| crystal | space group | method | result |
|---|---|---|---|
| Ag4 In1 La2 Zn3 | P4̄m2, No. 115 | r²SCAN | mean Bader charge on lanthanum atoms 1.57 e; mean Bader charge on silver atoms -0.70 e; mean Bader charge on zinc atoms -0.12 e; mean Bader charge on indium atoms 0.02 e |
| TlZnGaCl4 | P21/m | r2SCAN+rVV10 | mean Bader charge on thallium atoms 0.79 e; mean Bader charge on zinc atoms 1.16 e; mean Bader charge on gallium atoms 0.74 e; mean Bader charge on chlorine atoms -0.67 e |
| Ca1 Cu1 La1 Zn1 | F4̄3m, No. 216 | r²SCAN | mean Bader charge on calcium atoms 1.30 e; mean Bader charge on lanthanum atoms 1.16 e; mean Bader charge on copper atoms -1.28 e; mean Bader charge on zinc atoms -1.19 e |
| Ac2 Cs3 O6 Y1 | C2/m, No. 12 | r²SCAN | mean Bader charge on cesium atoms 0.79 e; mean Bader charge on yttrium atoms 2.18 e; mean Bader charge on actinium atoms 2.18 e; mean Bader charge on oxygen atoms -1.48 e |
| Al1 Cs1 O7 P2 | P2₁/c, No. 14 | r²SCAN | mean Bader charge on cesium atoms 0.90 e; mean Bader charge on aluminum atoms 2.64 e; mean Bader charge on phosphorus atoms 3.90 e; mean Bader charge on oxygen atoms -1.62 e |
| Ca4IrSn | C2/c | r²SCAN | mean Bader charge on calcium atoms 1.24 e; mean Bader charge on iridium atoms -2.36 e; mean Bader charge on tin atoms -2.62 e |
| Mg6 Pd1 Pt2 | P3̄m1, No. 164 | r²SCAN | mean Bader charge on magnesium atoms 1.51 e; mean Bader charge on palladium atoms -1.71 e; mean Bader charge on platinum atoms -3.69 e |
| Ag3TeSe | R-3m | r2SCAN+rVV10 | mean Bader charge on silver atoms 0.16 e; mean Bader charge on tellurium atoms 0.00 e; mean Bader charge on selenium atoms -0.50 e |
| Hf1 Ir1 Sc1 Zn1 | F4̄3m, No. 216 | r²SCAN | mean Bader charge on scandium atoms 1.60 e; mean Bader charge on hafnium atoms 1.57 e; mean Bader charge on iridium atoms -2.54 e; mean Bader charge on zinc atoms -0.62 e |
| C18H16CdN14O2 | P-1 | r2SCAN+rVV10 | mean Bader charge on cadmium atoms 1.36 e; mean Bader charge on carbon atoms 0.38 e; mean Bader charge on oxygen atoms -1.25 e; mean Bader charge on nitrogen atoms -0.69 e; mean Bader charge on hydrogen atoms 0.24 e |
| Ba2 Sb1 Sn8 | P1̄, No. 2 | r²SCAN | mean Bader charge on barium atoms 1.19 e; mean Bader charge on tin atoms -0.24 e; mean Bader charge on antimony atoms -0.45 e |
| AgAu6Ge | P4/mmm | r²SCAN | mean Bader charge on silver atoms 0.30 e; mean Bader charge on gold atoms -0.13 e; mean Bader charge on germanium atoms 0.47 e |
| Au2 Cu1 Zn8 | C2/m, No. 12 | r²SCAN | mean Bader charge on copper atoms -0.29 e; mean Bader charge on gold atoms -0.91 e; mean Bader charge on zinc atoms 0.26 e |
| Ca5 P2 Sb1 | I4/mcm, No. 140 | r2SCAN+rVV10 | mean Bader charge on calcium atoms 1.34 e; mean Bader charge on antimony atoms -2.15 e; mean Bader charge on phosphorus atoms -2.07 e |
| Ag1 Al1 Au6 | P4/mmm, No. 123 | r²SCAN | mean Bader charge on silver atoms 0.26 e; mean Bader charge on gold atoms -0.33 e; mean Bader charge on aluminum atoms 1.72 e |
| Ga3Se4 | P-43m | r2SCAN+rVV10 | mean Bader charge on gallium atoms 0.95 e; mean Bader charge on selenium atoms -0.71 e |